Computed values

| Compound | System | Method | Remark | s-orbital spin population in the atom's PAW sphere [electrons] |
|---|---|---|---|---|
| amorphous InGaZnO4 with a low mass density of 4.75 g cm⁻³ | H atom (neighbours Zn at 1.68 Å (which has 3 O), In at 2.13 Å (5 O); nearest O at 2.69 and 3.08 Å) at an O vacancy holding one H (charge 0; as H on metal; the missing O was bonded to 2 In and 1 Zn; nearest metals In at 2.1 Å, Zn at 2.2 Å, In at 2.4 Å, Ga at 3.1 Å and Ga at 3.8 Å) | HSE06 on r2SCAN geometries | a learned potential made the glass; it may ionize in a larger cell; this form is never the stable one in HSE06 | 0.012 |